Task: estimate the HSE06 hybrid DFT result for a neutral antimony-on-indium antisite in monoclinic ordered In0.25Ga0.75Sb [Pm] (32-atom cell).
Answer: theoretical HOMO-LUMO gap 0.000 eV

Q: What does optB88-vdW give for Au substituting for In (site 2 of 2) in gamma-InSe [R3m] (7.14% Au)?
A: The theoretical HOMO-LUMO gap is 0.081 eV.

Task: estimate the r2SCAN0 result for an indium-on-vanadium substitution in trigonal MoVTe4 (molybdenum vanadium telluride) [P-3m1] (1 in 6) (remark: doubtful: the moment doesn't fit the electron count, so bands are partly filled on this k-mesh).
Answer: theoretical HOMO-LUMO gap 0.000 eV, total spin magnetic moment of the cell 8.5 μB and largest atomic spin magnetic moment 2.357 μB

Task: estimate the CAM-B3LYP result for a neutral O vacancy (next to 1 V) in VNbW2O10 [P4mm] (28-atom cell).
Answer: theoretical HOMO-LUMO gap 3.744 eV, total spin magnetic moment of the cell 2 μB and largest atomic spin magnetic moment 1.639 μB